When gaseous Mo(EtCp)⁻ (septet, anion of: (ethylcyclopentadienyl)molybdenum) is calculated with r²SCAN-D4//ωB97X-D3(BJ) (remark: the quintet is spin-contaminated, so the true gap may differ much), the spin-state electronic energy gap (quintet minus septet) is 0.69 eV.
When gaseous Mn(OAc)2⁻ (septet, anion of: bis(acetato)manganese) is calculated with B2GP-PLYP-D3(BJ)//ωB97X-D3(BJ) (remark: a ground state's spin is unsure), the spin-state electronic energy gap (quintet minus septet) is 0.25 eV.
When gaseous MnF (name: manganese monofluoride) is calculated with ωB97M-V//ωB97X-D3(BJ) (remark: the quintet is spin-contaminated, so the true gap may differ much), the spin-state electronic energy gap (quintet minus septet) is 0.23 eV.
When gaseous CrCl⁻ (septet, anion of: chromium monochloride) is calculated with B2GP-PLYP-D3(BJ)//ωB97X-D3(BJ) (remark: the quintet is spin-contaminated, so the true gap may differ much; a ground state's spin is unsure), the spin-state electronic energy gap (quintet minus septet) is 0.15 eV.
When gaseous Mn(O2CH) (name: (formato)manganese) is calculated with PBE0-D3(BJ)//ωB97X-D3(BJ) (remark: the quintet is spin-contaminated, so the true gap may differ much), the spin-state electronic energy gap (quintet minus septet) is 0.74 eV.
When gaseous Mo(NH3) (name: amminemolybdenum) is calculated with r²SCAN-D4//ωB97X-D3(BJ) (remark: a ground state's spin is unsure), the spin-state electronic energy gap (quintet minus septet) is 0.67 eV.
When gaseous MoBr⁻ (septet, anion of: molybdenum monobromide) is calculated with ωB97M-V//ωB97X-D3(BJ) (remark: the quintet is spin-contaminated, so the true gap may differ much), the spin-state electronic energy gap (quintet minus septet) is 0.18 eV.
When gaseous MnCpF⁻ (septet, anion of: (cyclopentadienyl)fluoromanganese) is calculated with B2GP-PLYP-D3(BJ)//ωB97X-D3(BJ) (remark: a ground state's spin is unsure; the ion may have a lower form), the spin-state electronic energy gap (quintet minus septet) is 0.06 eV.